Simulation summary

monoclinic HfO2 (P21/c), Zr on Hf's site next to interstitial Cu, charge 0, spin 1/2, about C1 symmetry, nucleus: Zr with 7 O at 2.10 to 2.32 Å and 1 Cu at 2.55 Å, part of the defect and with the most spin
functional: DD-PBE0 on HSE06 geometries
remark: this charge is never the stable one
atomic spin population (Voronoi partitioning): 0.252 electrons

4H-SiC (P63mc), Be on Si's site next to Ti on Si's site, 4H polytype, charge -1, spin 1/2, on the hexagonal site of Si and the quasi-cubic site of Si, about C1 symmetry, nucleus: Si with 4 C at 1.86 to 1.90 Å, 1.86 Å from the atom with the most spin, the 3rd highest in isotropic coupling's size of 3 such
functional: HSE
atomic spin population (Voronoi partitioning): 0.005 electrons
local s-channel spin population (PAW-sphere projection): -0.003 electrons
l = 1 component of the spin population in the atom's PAW sphere: -0.007 electrons
integrated d spin density inside the atomic PAW sphere: 0.009 electrons